Calculated properties

| Formula | System | Functional | Remark | Result |
|---|---|---|---|---|
| gas-phase reaction Ti(NMe2)4(NCMe) → Ti(NMe2)4 + MeCN | NCMe: acetonitrile | PBE0-D3(BJ) | a ligand is only loosely held | Ti-N internuclear distance to the outgoing ligand in the undissociated reactant 4.673 Å; total Mayer-Wiberg bond order to the leaving ligand 0.00; atoms-in-molecules (AIM) charge on the leaving ligand in the reactant -0.02 e; electronic dissociation energy with fragments kept at their geometries in the reactant 29 kJ/mol |
| the Si vacancy on Si-terminated C49 HfSi2(021) | ideal cut | RPBE | not checked against measurements; another, rearranged cut of this plane is lower; this ideal face wouldn't be stable in equilibrium | effective formation energy with chemical potentials set by the stoichiometric bulk crystal at 300 °C 0.51 eV |
| the gas-phase dissociation GaEtCl → GaCl + C2H5 | - | PBE0-D3(BJ)//ωB97X-D3(BJ) | not checked against measurements | bond strength (BDE, 0 K) 0.72 eV |
| 4-atom Ag cluster on clean Ge(100), p(2×2) asymmetric-dimer reconstruction | lowest form found, unreacted with the surface | rev-vdW-DF2 | the same calculation in r2SCAN+rVV10 missed its lab check; may include a change of the surface itself; an atom lies within the surface | E<sub>detach</sub> (one atom to an isolated adatom) 0.55 eV |
| Si-C cleavage by F⁻(aq) in Si(OH)<sub>3</sub>-CH(SiH<sub>3</sub>)<sub>2</sub> (cluster model for SiC or SiCO) | 3 further explicit waters, etchant at 1 mol/L, associative path | ωB97M-V/SMD//B3LYP-D4 | this method missed its lab check | electronic energy of the reactant complex relative to the isolated reactants -62.4 kJ/mol; electronic energy of the Si–F bond-forming first transition state with respect to the separated reactants -36.0 kJ/mol; ΔE<sub>elec</sub> of the intermediate (adduct) vs. separated reactants -48.1 kJ/mol; electronic energy ΔE<sub>el</sub> of the second TS (H transfer with rupture of the Si–C bond) referenced to the infinitely separated reactants 37.9 kJ/mol; electronic energy ΔE of the product complex referenced to the free reactants -116.7 kJ/mol |
| Al<sub>2</sub>O<sub>3</sub>/SiO<sub>2</sub> on a (001)-oriented silicon substrate | O atom (bonded to 2 Si at 1.62 to 1.63 Å with an angle of 114°; 1.9 Å into the amorphous SiO2 from the SiO2/Al2O3 interface nearest the channel's upper face) in a stack | HSE06 ΔSCF | atoms' shifts narrowly missed their lab check; one small model of the interface | O 1s binding energy minus its mean inside the amorphous SiO<sub>2</sub> on the top side of the channel 0.28 eV |
| magnesium-doped wurtzite ZnO (50% of cation sites) with dopants filling consecutive basal planes in turn | stress-free, Zn24Mg24O48 cell, lowest unconstrained path found for polarization reversal in 48 formula units | DFT-r2SCAN | not checked against measurements; its saddle is one of uniform reversal | ferroelectric switching energy barrier 39.2 meV per formula unit |
| H<sub>3</sub>PO<sub>4</sub> attack on a VO(OH)<sub>2</sub>-OVO(OH)<sub>2</sub> cluster representing V<sub>2</sub>O<sub>5</sub> with V–O bond rupture in aqueous medium | 3 further explicit waters, etchant at 1 mol/L, a path on which the metal first binds the new group | ωB97M-V/SMD//B3LYP-D4 | this method missed its lab check; the metal has fewer neighbors than in many solids, so may react far more easily than its film; the metal may hold too few waters; ωB97M-V's barriers on metals are below measured ones; forms with a further bridge, which can be much lower, were left out | in vacuo electronic energy contribution to the free energy of activation at 25 °C -105.8 kJ/mol; continuum solvation contribution to ΔG‡ at 25 °C 76.5 kJ/mol; zero-point energy contribution to the Gibbs free energy of activation at 25 °C 13.3 kJ/mol; ΔH‡_thermal (25 °C, excl. ZPE) -5.2 kJ/mol; entropy term (-TΔS) of the free energy barrier at 25 °C 70.4 kJ/mol |